DFT results

SiH3SiHSiH3 adsorbed on Si-terminated TaSi2(10-12) precovered with 11.8 Si per nm², 1.53 nm² cell by RPBE//rev-vdW-DF2 (remark: the same calculation in rev-vdW-DF2 missed its lab check on clean surfaces; an adsorbate has partly split; an adsorbed state may be short-lived) -> change in adsorption energy from the clean surface (positive if weaker) -0.06 eV
RuCl₂(CO)₃ on C₂H₅-precovered Ru(0001) (3.9 C₂H₅/nm²), 1.02 nm² cell by optB88-vdW//rev-vdW-DF2 (remark: the same calculation in rev-vdW-DF2 missed its lab check on clean surfaces; an adsorbed state may be short-lived; it may split as it lands) -> change in adsorption energy from the clean surface (positive if weaker) 0.40 eV